Calculated properties

According to transition-state theory on HSE06-D3(BJ)//r2SCAN+rVV10, the reaction [C6H6N]* + Hf(OiPr)4 → OiPr* + [C6H6N]Hf(OiPr)3 (Hf(OiPr)4 = tetraisopropoxohafnium) at a full inhibitor layer of aniline (bound by aniline + OH* → C6H6N* + H2O; 4.2 per nm²) on amorphous HfO2 with 6.7 OH per nm² (1.19 nm² cell, gas at 10 Pa) (remark: not checked against measurements; from a constrained structure, not a true saddle; one patch of a glass that a learned potential made; with estimated vibrations) has a log10 of the reverse rate constant in s⁻¹ at 250 °C of 1.5 and a log10 of the reaction probability at 250 °C of -17.4.